Rh3CuAl2 (P4/mmm), Si substituting for Al, 1 in 8 / HSE06 / substitution energy 0.05 eV